First-principles data

| Formula | Space group | Functional | Net magnetic moment [μB per atom] |
|---|---|---|---|
| KCuSn$_{4}$Te$_{5}$ | I-4 | r²SCAN | 0.0 |
| Na2PdCuH6 | Fm-3m | GGA-PBEsol | 0.0 |